{"compound": "Fe3 Hf2 Sn1", "space_group": "P6₃/mmc", "method": "PET-OMat-S (machine-learned potential)", "energy of formation [eV/atom]": -0.28}